{"formula": "Rh3PtB4", "sg": "C222", "xc": "AM05", "remark": "doubtful: it includes the strain energy of another functional's geometry", "energy of mixing from PtB and RhB in the I4/mmm structure [meV/atom]": 41.37}